First-principles data

Compound & Space group & System & Functional & Remark & Result \\
\hline
zincite (zinc oxide) & - & Os-on-Zn substitution, charge +2, atom: Zn with 3 O at 1.90 Å, 5.3 Å from the defect & r²SCAN ΔSCF & such values missed their lab check, which had only other elements & core-level Zn 2p binding-energy shift (relative to the perfect crystal) 1.41 eV; initial-state part of the Zn 2p shift (relative to the perfect crystal) 1.55 eV; final-state (screening) part of the Zn 2p shift (relative to the perfect crystal) -0.14 eV \\
hydrogen outdiffusion at the copper (111) surface & - & the most weakly bound atom of an adsorbed layer of 15.8 H atoms/nm² (8 per cell), with the others left on the surface, from its most stable site up to 2.15 Å deep to that on the surface, no tunneling & RPBE + harmonic transition-state theory on rescaled rev-vdW-DF2 geometries and vibrations & not checked against measurements; metastable, as a structure with another adatom moved lies lower & log10 of the rate constant in s⁻¹ (200 °C) 11.4; log10 of the rate constant in s⁻¹ (300 °C) 11.7; log10 of the rate constant in s⁻¹ (400 °C) 11.9 \\
β-silicon nitride & - & Pt-on-Si substitution, charge -4, Pt relaxed off the site & r²SCAN & - & distance from Pt to N (the nearest N among the neighbors of Pt and of its starting site) 2.05 Å; stretching force constant between Pt and N (the nearest N among the neighbors of Pt and of its starting site) 15.4 eV/Å²; distance from Pt to N (the 2nd nearest N among the neighbors of Pt and of its starting site) 2.06 Å; stretching force constant between Pt and N (the 2nd nearest N among the neighbors of Pt and of its starting site) 11.6 eV/Å²; distance from Pt to Si (the nearest Si among the neighbors of Pt and of its starting site) 2.26 Å; stretching force constant between Pt and Si (the nearest Si among the neighbors of Pt and of its starting site) 12.4 eV/Å² \\
tetragonal (P42/nmc) phase of HfO$_2$ with cation-site La on 3.12% of cation sites and anion-site F on 1.56% of anion sites & - & stress-free, one quasi-random Hf31LaO63F cell & r²SCAN+rVV10 & - & volume per cation site 33.50 Å³ \\
amorphous SiO$_2$ (1.4 free OH nm⁻²) & - & one impact of a neutral 25 eV Ar atom, incident along the normal, on a line that passes 0.34 Å from O 0.6 Å below the top and 1.46 Å from Si 1.2 Å below the top, slab at 0 K & r²SCAN molecular dynamics & not checked against measurements; one trajectory, not a mean; a learned potential made the glass & exit angle of the reflected Ar (from the normal) 32 degrees; scattering angle of the reflected Ar (from its incident direction) 148 degrees \\
SiH2(NHtBu)2 adsorbed on a free sheet of graphene & - & coverage 0.77 per nm², intact & rev-vdW-DF2//r²SCAN+rVV10 & not checked against measurements & adsorption energy (negative if bound) -0.65 eV \\
gas-phase ion-pair formation e⁻ + Ti(C5Me5)(OMe)2 → Ti(C5Me5)(OMe)⁺ + OCH3⁻ + e⁻ & - & - & ωB97M-V//ωB97X-D3(BJ) & not checked against measurements & thermochemical threshold energy at 0 K 8.47 eV \\
otherwise H-covered 4H-SiC(11-20) & - & reaction NH2* → NH* + H* (decomposition of an adsorbed fragment; the group's H moves to a surface C atom that is bonded to its site) at two bonded surface atoms (Si-NH2 and bare C), 1.07 nm² cell & ωB97M-V//r²SCAN+rVV10 with a CCSD(T) cluster correction & r2SCAN+rVV10 missed its lab check on barriers & activation barrier 2.34 eV; reverse barrier 1.96 eV \\
hexagonal gallium nitride & P6$_3$mc & Si on Ga's site at the I2 stacking fault on (0001), charge +1 & r²SCAN & - & Bader charge of Si (on the site nearest the fault plane) 3.13 e; distance from Si to its nearest atom (on the site nearest the fault plane) 1.782 Å; Bader charge of Si (far from the fault) 3.14 e; distance from Si to its nearest atom (far from the fault) 1.783 Å \\
gas-phase reaction Fe(C2H4)(CO)4 → Fe(C2H4)(CO)3 + CO & - & - & a collision-limit estimate on r²SCAN-D4//PBE0-D3(BJ) & not checked against measurements; a ground state's spin is unsure & log10 of an upper bound on the high-pressure rate constant in s⁻¹ (200 °C) 1.1; log10 of an upper bound on the high-pressure rate constant in s⁻¹ (300 °C) 4.3; log10 of an upper bound on the high-pressure rate constant in s⁻¹ (400 °C) 6.6 \\
pseudomorphic Fe overlayer on bare TiN(111)-Ti & - & 1 monolayer & r²SCAN+rVV10 & the slab's magnetism may be an artefact & work function 3.97 eV; shortest distance from the first layer to substrate Ti 2.56 Å; Bader charge per atom of the first layer -0.49 e; magnitude of the top layer's Hirshfeld spin moment per atom 2.99 μB; top layer's d-band centre relative to the Fermi level -1.22 eV \\
2H-aluminum nitride & - & H interstitial defect, net spin 1 μB at charge 0 and 0 μB at charge -1 & DD-r²SCAN & one charge is never the lowest (negative U); such barriers missed their lab check, and real ones can be far lower & classical capture barrier from the configuration-coordinate curves (electron capture at charge 0) 0.85 eV; Marcus capture barrier (electron capture at charge 0) 0.99 eV; classical capture barrier from the configuration-coordinate curves (hole capture at charge -1) 0.89 eV; Marcus capture barrier (hole capture at charge -1) 0.38 eV \\
interstitial C at the B20 CoSi(001)/N-terminated TiN(111) interface & - & one solute atom per 1.15 nm², matched at 6:15 surface cells, rotated by 0°, TiN strained by 1.5% and -2.4% & r²SCAN & not checked against measurements; an idealized interface, with no sites tried inside the TiN; may not be fully relaxed; the host has moments that may be an artifact; the interface was relaxed in a higher electronic state & segregation energy from an interstitial site in bulk CoSi (negative if bound) (most stable site) -3.95 eV \\
Gd-doped polar orthorhombic Hf$_{0.5}$Zr$_{0.5}$O$_2$ (Pca2₁) with Gd on 6.25% of cation sites and charge-compensating vacancies on 1.56% of O sites & - & (111) film at -2% biaxial strain, one quasi-random Hf15Zr15Gd2O63 cell, uniform polarization reversal with the polar and spacer layers swapping roles & r²SCAN+rVV10 & - & mean travel of the anions relative to the cations 0.566 Å; effective charge of an anion over its travel -1.97 e \\
amorphous In-Ga-Zn oxide (In:Ga:Zn = 3:1:2) & - & O atom (bonded to 2 In and 2 Zn; 2.98 Å from the defect) at interstitial H (charge -1; as H on metal; nearest metals Zn at 1.6 Å, In at 2.1 Å, Zn at 2.6 Å, Zn at 2.7 Å and Zn at 3.1 Å) & r²SCAN & such values missed their lab check; a learned potential made the glass; usually not the lowest form at this charge & quadrupole coupling C_Q of ¹⁷O 3.01 MHz; field-gradient asymmetry η 0.52 \\
bare Ru(10-10) & - & etch step CCl4(g) → CCl (on 3 Ru) + 3 Cl (each on 2 Ru) (CCl4 breaking its C-Cl bond), 0.92 nm² cell & r²SCAN+rVV10 & its electronic state is in doubt; r2SCAN+rVV10's magnetism here may be an artefact & zero-point correction to the reaction energy (from the separated reactants to the product) -0.02 eV \\
Ge(001)-(2×1)-Cl surface & - & reaction H2(g) + Cl* → H* + HCl(g) (exchange with a surface group; the two bonds swap partners) at a surface Sn atom next to Ge, 2.56 nm² cell & ωB97M-V//r²SCAN+rVV10 & not checked against measurements & activation barrier (from the adsorbed state) 1.94 eV; transition-state energy (relative to the separated reactants) 1.88 eV; reverse barrier (from the adsorbed products) 1.48 eV; overall barrier (largest rise from any state to a later one, desorption included) 1.94 eV \\
V_O plus 2 N replacing 2 neighboring O, near the a-HfO$_2$/a-In$_2$O$_3$ heterointerface & - & 2.0 Å into the amorphous HfO2 from interface 1 & r²SCAN & one site in one model; a lower structure may be missing; includes a wider rearrangement of the stack; not checked against measurements & passivation reaction energy (negative if exothermic) exchanging atoms with N2 molecules and O2 molecules (Fermi level at mid-gap of amorphous In2O3) 8.08 eV \\
O-covered TiN(111) (1 ML O in the sites the next N layer would occupy), 1/3 of the O carrying H & - & reaction O-H* + MoCl5 → O-MoCl4* + HCl, 0.93 nm² cell, gas at 10 Pa & transition-state theory on optB88-vdW//r²SCAN+rVV10 & r2SCAN+rVV10 missed its lab check on sticking probabilities; includes a rearrangement of the surface; the saddle may be that of another motion & Arrhenius activation energy of the reaction from the adsorbed state (250 °C) 0.95 eV; log10 of the rate constant of the reaction from the adsorbed state in s⁻¹ (250 °C) 4.9 \\
bare Mo(110) & - & O atom (bonded to 3 Mo of the surface) of the adsorbed product of the step OH* → O* + H* (earlier: OH is adsorbed alone), coverage 0.89 per nm² & r²SCAN ΔSCF on r²SCAN+rVV10 geometries & the product may have lower forms & core-level O 1s binding energy (from the Fermi level, calibrated to one measured line) 530.27 eV \\
GaAs:Si (F-43m, [Si] = 1.4×10²¹ cm⁻³, 6.25% of the Ga sublattice) & - & periodic array of neutral dopants, at the undoped r2SCAN lattice, no spin-orbit coupling & HSE06 on r²SCAN geometries & not checked against measurements & Fermi level above the conduction band edge (undoped host with as many electrons in rigid bands) 0.851 eV; density of states at the Fermi level (undoped host with as many electrons in rigid bands) 7.5e+21 per eV per cm³ \\
the gas-phase dissociative ionization e⁻ + SiHFBr2 → SiHBr2 + F⁺ + 2 e⁻ & - & - & PBE0-D3(BJ)//ωB97X-D3(BJ) & not checked against measurements & thermochemical threshold energy at 0 K 23.66 eV \\
H adsorbed on free-standing single-layer h-BN & - & - & HSE06 & not checked against measurements & binding energy of the free neutral atom to the sheet (positive if bound) 0.00 eV \\
first intermediate in the aqueous cleavage of the Si-H bond of Si(OH)F2-H by HF2⁻ & - & 3 further explicit waters, etchant at 1 mol/L, associative path; at this point: adduct & B3LYP-D4/C-PCM & - & Si-H distance (bond to the leaving group) 1.473 Å \\
gas-phase ion-pair formation e⁻ + MoCp2F2 → MoCpF2⁺ + Cp⁻ + e⁻ & - & - & PBE0-D3(BJ)//ωB97X-D3(BJ) & not checked against measurements; a ground state's spin is unsure & thermochemical threshold energy at 0 K 7.70 eV \\
aqueous species Ru(P$_2$O$_7$)(H$_2$O)$_4$⁻ & - & octahedral, doublet, ligand bound by 2 phosphoryl O; ligand, in any protonation state: pyrophosphate & ωB97M-V/SMD//B3LYP-D4 with no outer waters & - & HOMO energy -9.124 eV; LUMO energy (may be a diffuse state) -0.706 eV; continuum solvation energy -580.7 kJ/mol; dipole moment (about the center of mass) 33.11 D \\
bare W(110) & - & reaction [S]* + Ru(EtCp)2 → EtCp* + [S]Ru(EtCp)* (Ru(EtCp)2 = bis(ethylcyclopentadienyl)ruthenium) at a full inhibitor layer of butanethiol (bound by BuSH → C4H9* + S* + ½ H2; 2.7 per nm²), 1.48 nm² cell & r²SCAN+rVV10 & an unconfirmed saddle & reacting Ru-S distance at the transition state 2.30 Å; reacting Ru-C distance at the transition state (shortest of 5) 3.21 Å; reacting Ru-C distance at the transition state (longest of 5) 5.00 Å; reacting C-W distance at the transition state 3.73 Å \\
zinc-blende indium phosphide & F$\bar{4}$3m & P-site vacancy, net spin 1 μB at charge +2 and 0 μB at charge +1 & r²SCAN & one charge is never the lowest (negative U); one vibration describes it poorly; one charge would lose its carrier to a band; from an extrapolated curve; such values missed their lab check & Huang Rhys factor (charge +2, from the geometry of charge +1) 82 \\
monoclinic hafnium oxide & P2$_1$/c & Ir interstitial defect, net spin 0 μB at charge +1 and 1 μB at charge 0 & DD-r²SCAN & one charge is never the lowest (negative U) & transition level above valence band (+1/0) 5.50 eV; transition level below conduction band (+1/0) 1.08 eV \\
gas-phase reaction AlH2(NiPr2) → AlH + HNiPr2 & - & - & ωB97M-V//PBE0-D3(BJ) & not checked against measurements & reaction enthalpy at 298 K 197.2 kJ/mol; Gibbs energy of reaction at 298 K and 1 bar 152 kJ/mol; Gibbs energy of reaction at 500 K and 1 bar 121 kJ/mol; Gibbs energy of reaction at 700 K and 1 bar 91 kJ/mol \\
t-phase (P42/nmc) Hf$_{0.5}$Zr$_{0.5}$O$_2$ with Al and Ge dopants on 12.5% and 6.25% of the cation sites and compensating vacancies on 3.12% of the O sublattice & - & stress-free, one quasi-random Hf13Zr13Al4Ge2O62 cell & r²SCAN & not checked against measurements; the tetragonal cell is distorted, and is tetragonal only on average & mean optical permittivity 4.58 \\
half-Heusler MgAuSn & - & r2SCAN structure & HSE06 & - & mean Fermi velocity 12.4 ×10⁵ m/s \\